r²SCAN+rVV10 predicts that monoclinic P21/c ZrO2 (lattice-matched to the polar phase's (001) plane under -3% biaxial strain, in its own preferred orientation by energy) has a calculated density of 6.085 g/cm3 and an effective polar phonon frequency of 376 cm^-1.
transition-state theory on optB88-vdW//r²SCAN+rVV10 predicts that the reaction MoOCl4 → MoOCl3* + Cl* at a full inhibitor layer of butylphosphonic acid (bound by BuPO3H2 → PC4H10O3* + ½ H2; 5.6 per nm²), less one molecule per cell, on clean TiN(100) (1.78 nm² supercell, gas pressure 10 Pa) (remark: not checked against measurements; a product has no bond to the surface, and might desorb; each molecule is taken to wait as the bound ion; from a constrained structure, not a true saddle; its electronic state is in doubt; the adsorbed precursor is ionized, so this holds only at about one per cell; the product can fall back, so it assumes a further step that takes 1 s; with estimated vibrations) has a log10(net TOF / s⁻¹) at 250 °C, without competing reactions of -0.1, a log10(net TOF / s⁻¹) at 400 °C, without competing reactions of -0.8 and a log10(net TOF / s⁻¹) at 550 °C, without competing reactions of -3.1.
PBEsol ΔSCF on r²SCAN+rVV10 geometries gives an F atom (in C4F3; bonded to C; F-C 1.31 Å; one of 2 alike) of reacted hexafluorobutadiene (split into 3 × F (on Al and Ru) and C4F3 (on Al and Ru)) on clean RuAl(110) (surface coverage 1.00 nm⁻²) (remark: its lab check passed, but had no case like this; other products may be lower) a binding energy of the F 1s photoemission line (zero at the Fermi level, calibrated using one measured line) of 687.50 eV.
r²SCAN+rVV10 predicts that Al-doped orthorhombic Pbcn HfO2 with 6.25% of cation sites doped and charge-compensating O vacancies on 1.56% of O sites (epitaxially strained to the (001) plane of the polar phase at 0% biaxial strain, in its own lowest-energy orientation, single Hf30Al2O63 SQS) (remark: not checked against measurements) has a shortest lattice parameter of the pseudocubic cell of 4.998 Å, a median of the three pseudocubic lattice parameters of 5.223 Å and a long-axis lattice parameter of the pseudocubic cell of 5.543 Å.